Calculated properties

HSE gives Ca on Hf's site next to a vacancy of O in monoclinic HfO2 (P21/c) (charge -1, spin 1/2, on the O site with 3 Hf at a mean 2.08 Å, about C1 symmetry, nucleus: Hf with 6 O at 2.03 to 2.22 Å, with the most spin) (remark: hardly checked against measurements for such a metal; the orbital term is left out, and may be large; the isotropic part lacks core polarization) a smallest-magnitude principal value of the ¹⁷⁷Hf hyperfine tensor of 189 MHz, a principal component of A(¹⁷⁷Hf) with the second-largest magnitude of 195 MHz and a principal component of A(¹⁷⁷Hf) with the largest absolute value of 237 MHz.